DFT results

crystal, symmetry, system, theory, "mean lattice thermal conductivity at 300 K by the Boltzmann equation in r2SCAN+U, with one element's mass changed [W/(m K)]", "lattice thermal conductivity in its best direction at 300 K by the Boltzmann equation in r2SCAN+U, with one element's mass changed [W/(m K)]", "lattice thermal conductivity in its worst direction at 300 K by the Boltzmann equation in r2SCAN+U, with one element's mass changed [W/(m K)]", "ratio of the best direction's lattice thermal conductivity to the worst's at 300 K by the Boltzmann equation in r2SCAN+U, with one element's mass changed", "mean lattice thermal conductivity with one isotope of each element at 300 K by the Boltzmann equation in r2SCAN+U, with one element's mass changed [W/(m K)]", "mean width of the phonons, as a share of their frequency, at 300 K by the Boltzmann equation in r2SCAN+U, with one element's mass changed [%]"
Mg3WO6, R-3, "temperature: 300, mass of: Mg, mass: 54.9", "Boltzmann equation in r2SCAN+U, with Mg's mass set to 54.9", 3.18, 3.31, 2.92, 1.13, 3.19, 4.14